* monoclinic Sr3CoSb2O9 (space group C2/m): r2SCAN+U+rVV10 computed band gap Eg 1.63 eV
* rhombohedral ZnAl (space group R-3m): r2SCAN+D4 computed band gap Eg 0.00 eV
* triclinic calcium metagermanate (CaGeO3) (space group P-1): HSE06 computed band gap Eg 5.16 eV
* hexagonal La2O2S (space group P-3m1): DD-r2SCANH with spin-orbit coupling computed band gap Eg 4.70 eV
* cubic Cs2NaAsBr6 (space group Fm-3m): HSE06 computed band gap Eg 3.19 eV
* GdBiTe3 (space group R3m): HSE06 computed band gap Eg 1.42 eV
* orthorhombic Ag2GeTe2Se (space group Cmc21): HSE06 computed band gap Eg 0.56 eV
* CaSc2O4 (space group Pnma): HSE06 computed band gap Eg 5.25 eV
* tetragonal MgBeSi2P4 (space group I-4): r²SCAN computed band gap Eg 1.59 eV
* Cu2Ga2SeS3 (space group C2): HSE06 computed band gap Eg 1.93 eV; vs experiment: CuGaS1.5Se0.5 (alloy, I-42d): optical gap = 2.14 eV (absorption)
* tetragonal Cd5OS4 (space group I-4m2): G0W0 with spin-orbit coupling computed band gap Eg 1.89 eV
* rhombohedral Bi2TeS2 (space group R-3m): HSE06+D3 computed band gap Eg 1.68 eV
* Ca2Ti3O8 (space group C2/m): HSEsol computed band gap Eg 4.47 eV
* tetragonal AgZnGaS3 (space group I-42d): HSE06 computed band gap Eg 2.34 eV
* orthorhombic ordered GeTe0.75S0.25 (space group Pmn21): HSE06 computed band gap Eg 0.74 eV
* CuMg2InS4 (space group I-42m): HSE06 computed band gap Eg 2.44 eV
* tetragonal Ti3Al2 (space group I4/mmm): r²SCAN computed band gap Eg 0.00 eV
* Zn4SeS3 (space group R3m): HSE06 computed band gap Eg 2.78 eV
* monoclinic Na4ZnO3 (space group Cc): r2SCAN+U computed band gap Eg 1.77 eV
* rhombohedral ZnNiF6 (space group R-3): HSE06 computed band gap Eg 3.70 eV
* cubic BaSrNiWO6 (space group F-43m): r2SCAN+U computed band gap Eg 3.65 eV
* rhombohedral zinc hexafluorotitanate (ZnTiF6) (space group R-3): HSE06 computed band gap Eg 6.55 eV
* tetragonal Al2WO6 (space group P42/mnm): HSE06 computed band gap Eg 3.05 eV
* tetragonal Sn2GeO6 (space group P42/mnm): HSE06 computed band gap Eg 2.94 eV